Computed values

r²SCAN run on Zr₂Sc₂GeS₈ (space group C2/m) finished: incompressibility = 46 GPa
r²SCAN run on Ga₅IrHf (112) (space group P4/mmm) finished: surface energy per unit area = 0.94 J m⁻²
r²SCAN+U run on Ir₄Cu₄CaBa₇O₂₄ (space group P2) finished: atomic volume = 13.2 Å³ per atom
r²SCAN run on Ir₂Os₇Mo₆N₃ (space group Pmm2) finished: atomic volume = 12.9 Å³ per atom
r²SCAN run on SrBeSi (space group P63/mmc), (10-12) surface finished: surface energy per unit area = 0.98 J m⁻²
HSE run on Zr₈Hf₇PbO₃₂ (space group I4̄2m) finished: theoretical energy gap = 4.21 eV
r²SCAN+rVV10 run on BeMgSi₂N₄ (space group Pc) finished: enthalpy of formation = -1.40 eV atom⁻¹
HSE run on gallium arsenate (GaAsO₄) (space group I4̄) finished: total magnetic moment per atom = 0.00 Bohr magnetons per atom